surface reaction SiH3OH_ads → SiH2OH_ads + H_ads on single-crystal Mo(110); RPBE//rev-vdW-DF2 (remark: not checked against measurements); reaction energy with each species adsorbed separately -0.35 eV
single interstitial Al atom in a-Al3O3N, charge state +1, averaged over the lowest-energy site in each cell; r2SCAN meta-GGA (remark: this method missed its lab check; a learned potential made the glass); d_NN of Al 1.81 Å
gas-phase reaction InMe2(NiPr2) → InMe2(NHiPr) + propene; r2SCAN-D4//PBE0-D3(BJ) (remark: not checked against measurements); heat of reaction at 298 K (ΔH, negative if exothermic) 65.7 kJ/mol
OH-terminated amorphous TiO2 (4.1 OH nm⁻²), reaction O-H* + Ru(PhEt)(Et-chd) → O-Ru(PhEt)(Et-chd·H)* (Ru(PhEt)(Et-chd) = (1-ethyl-1,4-cyclohexadiene)(ethylbenzene)ruthenium), surface cell area 1.46 nm², p = 10 Pa; transition-state theory on rev-vdW-DF2//r2SCAN+rVV10 (remark: this method missed its lab check on sticking probabilities; a higher saddle may lie on the way; a lower path may exist; crowded by its periodic images; one patch of a glass that a learned potential made; the saddle covers only part of the step); Arrhenius parameter E_a for the rate constant from the adsorbed state at 250 °C 0.81 eV; common logarithm of the forward reaction rate coefficient (per second, from the adsorbed state) at 250 °C 4.0; log10 of forward reaction events per site per second at 250 °C, disregarding the reverse reaction 0.5
the second transition state in the aqueous cleavage of the Si-C bond of SiF3-CH2SiH3 (a cluster model of SiC or SiCO) by HF, 3 further explicit waters, etchant at 1 mol/L, associative path; at this point: Si-O forms, Si-C breaks and 2 H transfers; B3LYP-D4/C-PCM; internuclear distance of the scissile Si–C bond to the leaving group 1.986 Å; magnitude of the unstable-mode frequency 1093 cm^-1; Si-O distance (forming bond) 3.130 Å; bond angle between the attacking and departing groups 57 degrees
abstraction AlCl3(g) + SiCl3(g) → AlCl2(g) + SiCl4(g); r2SCAN-D4//ωB97X-D3(BJ) (remark: the same calculation in ωB97M-V missed its lab check on activation energies); doublet TS enthalpy relative to isolated reactants (T = 298 K) 31.0 kJ/mol
amorphous SiO2 surface with 4.1 OH groups per nm², band of the rock of CH3 bonded to O (4 modes per cell) at the reacting site after the step O-H* + Si(nPr)(OMe)3 → O-Si(nPr)(OMe)2* + MeOH, slab model with a cell area of 1.5 nm²; r2SCAN+rVV10 (remark: such values missed their lab check in r2SCAN+rVV10; one small patch, and a learned potential made the glass; the product may have lower forms); intensity-weighted band center in the harmonic approximation 1199 cm^-1; harmonic wavenumber with deuterium substituted for hydrogen 925 cm^-1
O-site vacancy in a low-density amorphous InGaZnO4 model (5.24 g/cm³), 168-atom supercell, sample 3; HSE06 + transition-state theory with r2SCAN prefactors (remark: a learned potential made the glass; not checked against measurements; corrected for the glass's own relaxation); activation energy of diffusion for the defect in the +2 charge state, 100–400 °C 1.85 eV; log10 of the diffusion pre-exponential factor D_0 in cm²/s, charge state +2, 100 to 400 °C 0.9
zinc-blende GaAs (F-43m), P on Ga's site, charge +2; r2SCAN meta-GGA; isotropic on-site force constant of P 10.9 eV/Å²
4H-silicon carbide, nearest-neighbor B(C)–Si(C) pair, 4H, q = +1, C1 defect symmetry; HSE06 at r2SCAN's lattice; ⟨d(B–Si)⟩ over 3 Si neighbors of the defect B 1.943 Å
displacement of 3 H2O from aqueous [Cu(H2O)6]²⁺ by C6H5O7³⁻ to form [Cu(C6H5O7)(H2O)3]⁻, ligand, in any protonation state: citrate; r2SCAN-D4/SMD//B3LYP-D4 with no outer waters (remark: the same calculation in ωB97M-V/SMD missed its lab check; the method's mean absolute error on like measurements is 8.8 log units); log K for binding at 25 °C 24.2
reaction Al(acac)(CH3)* → Al(CH3)* + acac* on Al-terminated θ-CuAl2(001), acac: acetylacetonate; optB88-vdW//rev-vdW-DF2 (remark: the same calculation in rev-vdW-DF2 missed its lab check; the surface itself rearranges); activation energy (E_a) relative to the adsorbed reactant state 1.22 eV
decomposition HCHO* → CH2* + O* over Si-terminated IrSi(011), indexed with b < a < c; harmonic transition-state theory on RPBE//rev-vdW-DF2; log10 k_f(200 °C) in s⁻¹ 1.1; log10 k_f(300 °C) in s⁻¹ 3.2; log10 k_f(400 °C) in s⁻¹ 4.8; base-10 logarithm of the per-site reverse rate constant in s⁻¹ at 300 °C and unit coverages 6.6; log10 of the reactive sticking probability at 300 °C -4.6
pair of neutral Al and Au atoms in vacuum, lowest electronic state found, classical scattering, repulsive part of the potential, Au projectile on a stationary Al target, lab-frame energy; scalar-relativistic r2SCAN (remark: not checked against measurements); nuclear stopping cross section at 830 eV 700 eV Å²; nuclear stopping cross section at 2490 eV 1300 eV Å²; nuclear stopping cross section at 8300 eV 2250 eV Å²; nuclear stopping cross section at 24900 eV 3400 eV Å²
Al (aluminum) (Fm-3m, #225), interstitial B paired with Cu substituting for Al, cell with 108 lattice sites, defect–defect distance 3.59 Å, 3 bridging host atoms, B 6-fold coordinated to Al; r2SCAN meta-GGA (remark: not checked against measurements; may not be converged with the k-mesh); E_b (positive if bound) 0.059 eV
interstitial O at the metastable form of the coincidence interface of Al-terminated θ-CuAl2(001) with N-terminated WC-type TaN(0001), interfacial solute density of one atom per 1.08 nm², 3:15 surface cells in coincidence at 15°, TaN side strained by 0.1% and -3.7%; RPBE (remark: not checked against measurements; an idealized interface, with no sites tried inside the TaN; the clean interface may be only metastable; a lower structure may exist); most negative segregation energy from an interstitial site in bulk CuAl2 (negative if segregation is favoured) -0.66 eV
gaseous CF3CF=CH2⁺, doublet, cation of: 2,3,3,3-tetrafluoropropene; ωB97X-D3(BJ); ZPE 1.328 eV
free-standing rock-salt (Fm-3m) MgO(210) slab with 16 cation layers, double-sided adsorption, 4 H2O per side per (2×1) cell of 39 Å²; r2SCAN+rVV10 (remark: not checked against measurements); mean bond length of surface oxygen with 5 cation neighbours 2.06 Å; average Bader charge of 5-fold coordinated surface O -1.64 e; average M–OH bond length for surface OH coordinated to 2 cations 2.10 Å; ⟨q_Bader⟩ of μ_2-OH at the surface -0.81 e; average M–OH bond length for surface OH coordinated to 4 cations 2.11 Å; ⟨q_Bader⟩ of μ_4-OH at the surface -0.86 e
a Ga dangling bond (backed by three As) near the interface of Al2O3 on In0.5Ga0.5As(110), 1.1 Å into the In0.5Ga0.5As from interface 1, the upper (110) face of In0.5Ga0.5As against Al2O3; TASK (remark: one site in one model; one charge is only metastable; a charge may be bound only by the small cell; the same calculation in HSE06 failed its lab check on Si and SiC); Fermi level position above the In0.5Ga0.5As VBM where the stable charge state changes between +1 and -1 0.87 eV; Fermi level position above the In0.5Ga0.5As VBM where the stable charge state changes between 0 and -1 0.84 eV
a free-standing (112) film of 8 cation layers cut from tetragonal (P42/nmc) Hf0.5Zr0.5O2, indexed on a 3.6 × 3.6 × 5.2 Å cell, Hf and Zr in alternate planes, with 2 × (O replaced by 2 F) on each face per 37 Å² cell; PBEsol on r2SCAN+rVV10 geometries (remark: not checked against measurements); surface formation energy (mean of both faces, relative to the crystal and free HF and H2O at 0 K) -0.55 J/m2; excess energy over the bulk monoclinic (P21/c) polymorph and free HF and H2O molecules at 0 K -50.5 meV per cation; relative energy of the parent bulk polymorph, referenced to bulk monoclinic P21/c 106.6 meV per cation; size of the vacuum-level shift from one face to the other 0.01 eV
monoclinic HfO2 (P21/c), vacancy of Hf next to a vacancy of O, charge -2, on the O site with 3 Hf at 2.04 to 2.14 Å; r2SCAN meta-GGA; O Bader charge (one atom, 2.2 Å from the defect center) -1.21 e; O Bader charge (one atom, 2.3 Å from the defect center) -1.21 e; O Bader charge (one atom, 2.5 Å from the defect center) -1.27 e; O Bader charge (one atom, 2.6 Å from the defect center) -1.27 e; Hf Bader charge (one atom, 2.7 Å from the defect center) 2.59 e; O Bader charge (one atom, 3.0 Å from the defect center) -1.31 e
surface reaction SiHCl_ads → SiCl_ads + H_ads on single-crystal Ir(111); harmonic transition-state theory on r2SCAN+rVV10//rev-vdW-DF2 (remark: the same calculation in rev-vdW-DF2 missed its lab check on barriers; the saddle is mainly another motion than the bond's breaking); log10 k_f(200 °C) in s⁻¹ 10.4; log10 k_f(300 °C) in s⁻¹ 10.8; log10 k_f(400 °C) in s⁻¹ 11.1; base-10 logarithm of the per-site reverse rate constant in s⁻¹ at 300 °C and unit coverages 3.1
perovskite SrTiO3 with 1 Hf for Ti in 4 formula units, (110) film at -2% biaxial strain, space group P1, pseudocubic axes a ≤ b; DFT-LDA (remark: not checked against measurements; for one orientation of the dopants; the cell is polar, so this may be a frozen ferroelectric's response; omits the quantum motion that keeps real SrTiO3 non-polar; includes local shifts around the defects); ionic polarisation using formal charges 6.0 μC cm⁻²
wurtzite GaN (P63mc), P on N's site next to interstitial N, charge +1, atom: Ga with 3 N at 1.87 to 2.26 Å, 1 P at 2.11 Å and 2 Ga at 2.59 to 2.62 Å, part of the defect; HSE06 ΔSCF on r2SCAN geometries (remark: such values missed their lab check, which had only other elements); Ga 2p core-electron binding energy shift (ΔCEBE) relative to the pristine lattice 0.75 eV
gas-phase reaction AlH3(NEtMe2) + HF → AlH2F(NEtMe2) + H2; ωB97M-V//PBE0-D3(BJ) (remark: not checked against measurements; the reactants first form a complex; the barrier from the reactants' complex may be much higher); apparent enthalpy barrier of the single step at 298 K, relative to infinitely separated reactants -2.9 kJ/mol; one-step free-energy barrier at T = 298 K and p = 1 bar, measured from the isolated reactants 42 kJ/mol; one-step free-energy barrier at T = 500 K and p = 1 bar, measured from the isolated reactants 73 kJ/mol; one-step free-energy barrier at T = 700 K and p = 1 bar, measured from the isolated reactants 105 kJ/mol
reactant complex of the gas-phase reaction MoH2Cp2 + HOSiH2OSiH2OH → MoH(OSiH2OSiH2OH)Cp2 + H2, singlet; path: proton relay through the neighboring OH; second reactant: a molecular model of a pair of neighbouring silanols; surface modeled: silica; ωB97X-D3(BJ); r(Mo–O) for the bond made in the reaction 3.66 Å; Mo-O Mayer bond order (bond formed by the reaction) 0.00; hydrogen–hydrogen distance for the bond formed by the reaction 1.91 Å; MBO(H–H) for the bond made in the reaction 0.04; r(H–O) for the bond made in the reaction 4.14 Å; H-O Mayer bond order (bond formed by the reaction) 0.00
substitutional ruthenium on an tantalum site in a-TaN, sample mean, one value per site; PBEsol on r2SCAN geometries (remark: not checked against measurements; a learned potential made the glass; some hops differ from the host atom's; some hops don't start from their lowest state; sites were chosen for an easy hop of the host's atom); vacancy binding energy, E_b, with a neighbouring Ta vacancy (positive if attractive) -0.17 eV; vacancy-hop activation energy relative to Ta self-diffusion (migration barrier difference minus binding energy) -1.12 eV
WZ ZnO(0001) between (0001)-oriented ruthenium plates with no voltage across them, 8 cation planes thick, hcp Ru strained to fit the film, abrupt single-domain model; PBEsol on r2SCAN+rVV10 geometries (remark: the same calculation in HSE06 missed its lab check; carriers spilled into the film in r2SCAN+rVV10, so barriers and fields reflect a pinned band edge, not the interface); E_C − E_F at the interface that the polarisation points away from -0.85 eV; conduction-band offset from the electrode Fermi level (P toward the interface) 0.05 eV; p-type Schottky barrier with polarisation pointing away from the interface 1.55 eV; hole Schottky barrier height with polarization pointing toward the interface 0.66 eV
initially bare RuAl(110), after adsorbing 16.0 S per nm², 1.00 nm² cell; r2SCAN+rVV10 (remark: a rebuilt layer, which a real surface needn't reach; from a provisional projection; r2SCAN+rVV10's magnetism here may be an artefact); mean S-Ru ICOHP for added S bonded to 5 Ru -2.54 eV; mean BO(S–Ru) by ICOBI, added S bonded to 5 Ru 0.38
a single Ir adatom at a B step (with a triangular microfacet) of Cu(111); transition-state theory on RPBE with r2SCAN+rVV10's prefactor (remark: the same calculation in r2SCAN+rVV10 missed its lab check on barriers; the adatom is metastable, as it's lower once it enters or rearranges the surface); per-path rate constant for interlayer hopping down the step at 25 °C 0.0013 s⁻¹; per-path rate constant for interlayer hopping down the step at 100 °C 1.5 s⁻¹; per-path rate constant for interlayer hopping down the step at 250 °C 4300 s⁻¹; per-path rate constant for interlayer hopping down the step at 400 °C 360000 s⁻¹
HfO2 on GaAs(001) (Ga-term.), O atom (bonded to 1 Ga at 1.85 Å and 2 Hf at 2.03 to 2.19 Å; 1.2 Å into the amorphous HfO2 from the interface) in a stack; PBEsol ΔSCF on HSE06 geometries (remark: atoms' shifts narrowly missed their lab check; one small model of the interface); core-level shift (CLS) of O 1s from its mean binding energy at interior sites of the amorphous HfO2 0.04 eV; O 1s BE shift due to initial-state effects, relative to the average BE inside the a-HfO2 layer 0.19 eV; final-state contribution to the O 1s core-level shift relative to the mean line inside the amorphous HfO2 -0.15 eV
amorphous Al2O3 on amorphous In3GaZn2O8, Ga atom (bonded to 5 O at 1.88 to 2.06 Å; 4.1 Å into the amorphous In3GaZn2O8 from the interface) in a stack; PBEsol ΔSCF on HSE06 geometries (remark: atoms' shifts narrowly missed their lab check; one small model of the interface); core-level shift (CLS) of Ga 2p from its mean binding energy at interior sites of the amorphous In3GaZn2O8 -0.10 eV; Ga 2p BE shift due to initial-state effects, relative to the average BE inside the a-In3GaZn2O8 layer -0.12 eV; final-state contribution to the Ga 2p core-level shift relative to the mean line inside the amorphous In3GaZn2O8 0.02 eV